Task: estimate the HSE06 result for a near-interface Si dangling bond with one Si–Si and two Si–O back bonds in a stack of SiO2 on Si0.75Ge0.25(110) coherently strained to Si (1.4 Å into the amorphous SiO2 from interface 1, total charge +1, reaction: Si-H + H on an anion → bare Si + H2) (remark: one path at one site in one model; this method missed its lab check).
Answer: barrier for the forward reaction 0.44 eV, reverse reaction barrier 0.33 eV and ΔE = E_final − E_initial 0.11 eV

Q: What does G0W0 from r2SCAN + r2SCAN relaxation energies give for interstitial Si in cubic BAs (F-43m) (remark: a lower state may be missing; not converged with the cell's size; not checked against measurements)?
A: The charge-state transition level (2+/0) referenced to the VBM is 1.06 eV and the charge-state transition level (0/-) referenced to the VBM is 1.57 eV.

Task: estimate the ωB97M(2)//PBE0-D3(BJ) result for the gas-phase reaction Si2Cl6 + NH3 → Si(SiCl3)Cl2(NH2) + HCl (remark: not checked against measurements; the barrier from the reactants' complex may be much higher).
Answer: enthalpy of activation at 298 K (one step, relative to separated reactants) 44.2 kJ/mol

Task: estimate the LAK with a full core hole on r2SCAN geometries result for an O atom (neighbours Zn at 1.97 Å (which has 4 O), Zn at 2.02 Å (4 O), In at 2.08 Å (5 O), Zn at 2.10 Å (5 O); 2.47 Å from the defect) at an O vacancy (charge +2; the missing O was bonded to 2 In and 2 Zn; nearest metals Zn at 2.1 Å, In at 2.4 Å, In at 2.5 Å, Zn at 2.5 Å and In at 3.2 Å) in amorphous InGaZnO_x (In/Ga/Zn molar ratio 3/1/2) (remark: such values missed their lab check; a learned potential made the glass).
Answer: O K-edge absorption onset shift relative to the same atom without the defect 0.15 eV and O K-edge XAS centroid shift vs. the same atom in the defect-free structure -0.09 eV

Q: What does DD-r2SCAN give for P on In's site next to interstitial H in zinc-blende InP (F-43m) (in its lowest form at each charge)?
A: The lowest of the three principal elastic dipole components, charge +1, Fermi level pinned to the VBM (positive = lattice dilation) is -4.6 eV, the intermediate principal value of the elastic dipole tensor (positive = expansive) for charge state +1, Fermi level at the VBM is -4.6 eV and the largest principal elastic dipole component, q = +1, Fermi level referenced to and set at the VBM (positive sign for lattice dilation) is 6.2 eV.

Task: estimate the r2SCAN+rVV10//rev-vdW-DF2 result for the reaction Mo((CH3)3CN)2(N(CH3)2)* → Mo((CH3)3CN)(N(CH3)2)* + (CH3)3CN* on Mo(321) (remark: the same calculation in rev-vdW-DF2 missed its lab check).
Answer: forward barrier Ea,fwd, referenced to the adsorbed reactant 0.46 eV

Q: What does harmonic transition-state theory on optB88-vdW//rev-vdW-DF2 give for the reaction TiNF2* → TiNF* + F* on N/Ti-terminated TiN(100) (remark: the same calculation in rev-vdW-DF2 missed its lab check on barriers)?
A: The lg(k_fwd/s⁻¹) at 200 °C is -8.4, the lg(k_fwd/s⁻¹) at 300 °C is -4.7, the lg(k_fwd/s⁻¹) at 400 °C is -2.1 and the log10 of the backward rate constant in site⁻¹ s⁻¹ at 300 °C and unit coverages is 4.5.

Q: What does r2SCAN+rVV10 give for an inhibitor layer of acetylacetone (enol) (bound by Hacac → C5H7O2* + H*) on clean (001) surface of C54-type TiSi2 (1.57 nm² cell, 0.6 molecules per nm²) (remark: the slab has a lower form)?
A: The workfunction is 3.32 eV.

Task: estimate the ωB97X-D3(BJ) result for gaseous SnH2(NH2)2 (name: diamidodihydridotin).
Answer: Sn(center)–H(ligand) distance 1.698 Å, Sn(center)–N(ligand) distance 2.026 Å, angle H-Sn-H 116 degrees, angle subtended at Sn by H and N 106 degrees and angle N-Sn-N 116 degrees

Q: What does r2SCAN give for Si dangling bond back-bonded to two Si and one O near the Al2O3/Si(001) interface (0.6 Å into the Si from interface 2, the lower (001) face of Si against Al2O3, total charge +1, reaction: Si-H + H on an anion → bare Si + H2) (remark: one path at one site in one model; the reactants have a lower arrangement; the same calculation in HSE06 missed its lab check)?
A: The energy of the initial state with respect to a lone neutral dangling bond, a free H2 molecule and a hole at the Si VBM is 0.00 eV.

Q: What does ωB97M-V//ωB97X-D3(BJ) give for the gas-phase ion-pair formation e⁻ + Cu(PMe3) → Cu⁻ + PMe3⁺ + e⁻ (remark: not checked against measurements)?
A: The thermodynamic threshold energy at 0 K is 7.48 eV.

Task: estimate the transition-state theory on HSE06-D3(BJ)//r2SCAN+rVV10 result for the reaction Ru(tmm)(CO)3 → C7H5O3Ru* + H* (by C-H scission, and then H2O leaves to the gas; Ru(tmm)(CO)3 = tricarbonyl(trimethylenemethane)ruthenium) at a full inhibitor layer of acetylacetone (enol) (bound by Hacac + OH* → C5H7O2* + H2O; 2.8 per nm²) on wurtzite-structure (B4) CoO(0001) with 5.7 bridging OH per nm², standing in for the native oxide of cobalt (1.40 nm² cell, gas at 10 Pa) (remark: not checked against measurements; with estimated vibrations).
Answer: log10 of the site-normalized net reaction rate in s⁻¹ at 150 °C, with competing channels neglected -29.8, log10 of the site-normalized net reaction rate in s⁻¹ at 250 °C, with competing channels neglected -23.5 and log10 of the site-normalized net reaction rate in s⁻¹ at 350 °C, with competing channels neglected -19.3

Task: estimate the r2SCAN result for V_O in wurtzite ZnO (charge +2) (remark: a lower structure may have been missed; this charge state may not be the stable one).
Answer: distance from the vacancy site to its 3 nearest Zn neighbors 2.42 Å and distance of the 4th nearest zinc atom from the vacant lattice site 2.51 Å

Task: estimate the rev-vdW-DF2 result for cyclo[CH2CHCHCHCH2CHCHCH] on the Si termination of PtSi(011) (axis setting b < a < c).
Answer: d_min(C–Si), adsorbate C to surface Si 1.93 Å and longest C-C bond length in the adsorbate 1.55 Å

Task: estimate the rev-vdW-DF2 result for the dissociation of Ta(NH3)Br3* into Ta(NH2)Br3* and H* on N-terminated ε-TaN(10-11) (remark: this method missed its lab check).
Answer: forward barrier Ea,fwd, referenced to the adsorbed reactant 1.02 eV

Q: What does rev-vdW-DF2//r2SCAN+rVV10 give for the reaction Si(OH)(OtBu)3 → C12H27O4Si* + H* (by O-H scission, opening one of the surface's Si-N bonds; Si(OH)(OtBu)3 = tris(tert-butoxy)(hydroxy)silane) on amorphous Si3N4 surface with 4.3 NH2 nm⁻² and 4.3 NH nm⁻² (1.16 nm² cell) (remark: r2SCAN+rVV10 missed its lab check on barriers; a lower path may exist; crowded by its periodic images; its edge-sharing tetrahedra may be unusually reactive; one patch of a glass that a learned potential made; the slab has a lower form)?
A: The barrier height measured from the adsorbed state is 0.85 eV and the transition-state energy referenced to the reactants at infinite separation is -0.46 eV.

Q: What does r2SCAN give for an In atom (bonded to 5 O; 3.15 Å from the defect) at interstitial H (charge -1; as H on metal; nearest metals Ga at 1.5 Å, In at 2.3 Å, In at 2.9 Å, In at 3.1 Å and In at 3.3 Å) in amorphous InGaZnO_x (In/Ga/Zn molar ratio 2/1/1) (remark: not checked against measurements; a learned potential made the glass; usually not the lowest form at this charge; includes a lasting rearrangement of the glass; without the cell's charged background, about 0.2 eV higher per unit of positive charge; with the core hole its sign may differ)?
A: The In 1s XPS binding energy shift (initial-state approximation) referenced to the mean of all In sites in the defect-free film is 0.26 eV and the In 1s BE shift (initial state only, same atom, defective minus pristine) is 0.21 eV.

Q: What does ωB97M-V without VV10//ωB97X-D3(BJ) give for gaseous BeCl2 (name: beryllium dichloride) (remark: not checked against measurements)?
A: The orientationally averaged static electronic polarizability is 6.24 Å³.

Task: estimate the r2SCAN-D4/SMD//B3LYP-D4 with no outer waters result for the aqueous conversion of [HfCl(OH)(H2O)6]²⁺ (dodecahedral, singlet) to [HfCl(OH)(H2O)4]²⁺ (octahedral, singlet) (balanced by liquid water) (remark: not checked against measurements).
Answer: Gibbs energy change under standard-state conditions at 25 °C 10.8 kJ/mol

Q: What does HSE06 give for an a-Y2O3/a-SiO2 stack (interface 2) (remark: one small model of the interface; this method missed its lab check)?
A: The valence band offset, EV(a-Y2O3) − EV(a-SiO2) is 1.88 eV and the conduction band minimum of amorphous SiO2 relative to the conduction band minimum of amorphous Y2O3 is 0.43 eV.

Q: What does scalar-relativistic Hartree-Fock give for an isolated neutral Ne–Ga atom pair (lowest electronic state found, head-on collision, by centre-of-mass energy) (remark: not checked against measurements)?
A: The distance of closest approach at 1 eV is 2.035 Å, the distance of closest approach at 3 eV is 1.667 Å, the distance of closest approach at 10 eV is 1.342 Å, the distance of closest approach at 30 eV is 1.102 Å, the distance of closest approach at 100 eV is 0.862 Å and the distance of closest approach at 300 eV is 0.634 Å.

Q: What does PBEsol on r2SCAN+rVV10 geometries give for a substrate-free film of 5 cation planes cut parallel to (100) from a halite-type MgO crystal (Fm-3m) (bare) (remark: not checked against measurements)?
A: The specific surface energy (mean of both faces) is 1.00 J/m2, the energy relative to the bulk rock salt (Fm-3m) phase is 218.5 meV per cation and the absolute difference in E_vac between the top and bottom surfaces is 0.00 eV.

Q: What does PBE0-D3(BJ) give for the gas-phase reaction Ge(OEt)4 → Ge(OEt)3 + OEt (remark: not checked against measurements)?
A: The BDE_298 is 359.3 kJ/mol and the entropy of reaction at 298 K and 1 bar is 220 J/(mol K).

Q: What does HSE06 ΔSCF on r2SCAN geometries give for the O_i–N_i pair in Si-I (charge -1, atom: N with 3 Si at 1.72 to 1.76 Å, part of the defect) (remark: such values missed their lab check; one k-point can split like atoms by about 0.3 eV)?
A: The N 1s binding energy minus that of nitrogen substituting for silicon in charge state -1 is -0.48 eV.

Task: estimate the scalar-relativistic r2SCAN result for an isolated neutral Na–Re atom pair (lowest electronic state found, spin-unrestricted).
Answer: net number of unpaired spins at a separation of 2 Å 4, net number of unpaired spins at a separation of 2.2 Å 4 and net number of unpaired spins at a separation of 2.4 Å 4

Task: estimate the r2SCAN+rVV10 result for yttrium-doped wurtzite Ga0.75Sc0.25N (16.7% of cation sites) (stress-free, one quasi-random Ga28Sc12Y8N48 cell, uniform polarization reversal through the layered hexagonal structure).
Answer: ½ΔP on switching, c-axis component 103.2 μC/cm², mean anion shift relative to the cation sublattice 1.095 Å and Z* of an anion averaged over its travel -3.04 e

Task: estimate the HSE06 result for ZrO2 in the polar orthorhombic Pca2_1 structure with La replacing 3.12% and Y replacing 3.12% of the cations, charge-balanced by vacancies on 1.56% of the O sites (stress-free, one quasi-random Zr30LaYO63 cell, single domain, axis 1 the long one and 3 along the polarization as counted from fluorite) (remark: not checked against measurements).
Answer: piezoelectric coefficient e33 -1.42 C/m², piezoelectric coefficient e31 -1.79 C/m², piezoelectric coefficient e32 -1.87 C/m², piezoelectric coefficient e15 -0.30 C/m² and piezoelectric coefficient e24 0.59 C/m²

Q: What does PBEsol (partly with r2SCAN force constants) + T-matrix and Boltzmann transport give for a B_Be center in wurtzite BeO (charge -1, B relaxed off the site, no free-carrier scattering, averaged over directions) (remark: the same calculation in r2SCAN missed its lab check on dopants that give free carriers; the defect's scattering is probably a little low)?
A: The defect concentration for a 10% reduction in lattice thermal conductivity at 300 K is 5.2e+18 cm^-3 and the defect concentration for a 50% reduction in lattice thermal conductivity at 300 K is 5.8e+19 cm^-3.

Q: What does LAK on r2SCAN geometries give for a Ga atom (bonded to 4 O; 3.95 Å from the defect) at an O vacancy (charge +2; the missing O was bonded to 2 In and 2 Zn; nearest metals Zn at 2.3 Å, In at 2.5 Å, Zn at 2.6 Å, In at 3.1 Å and In at 3.3 Å) in amorphous InGaZnO_x (In/Ga/Zn molar ratio 4/2/3) (remark: such values missed their lab check; a learned potential made the glass)?
A: The NQCC C_Q for Ga-71 is 18.5 MHz.

Q: What does HSE06 give for W on Hf's site next to a vacancy of O in monoclinic HfO2 (P21/c) (in its lowest form at each charge) (remark: not checked against measurements)?
A: The trace of the relaxation volume tensor for q = +1, EF at the VBM is -5.1 Å³ and the defect relaxation volume in charge state +1 at EF = E_CBM is -5.0 Å³.

Q: What does HSE06 give for hexagonal GeNb3S6 (P63/mcm) (r2SCAN structure)?
A: The Fermi velocity averaged over the Fermi surface is 4.59 ×10⁵ m/s.

Task: estimate the ωB97M-V/SMD//B3LYP-D4 result for the first intermediate in the aqueous cleavage of the Si-Si bond of Si(OH)3-SiH3 (a cluster model of silicon) by F⁻ (3 further explicit waters, etchant at 1 mol/L, associative path; at this point: adduct).
Answer: Si–Si(leaving group) Wiberg bond index 0.86, intrinsic atomic orbital (IAO) charge on the Si center 1.56 e, IAO charge on the leaving Si 0.25 e and new-bond Si–F Wiberg index 0.43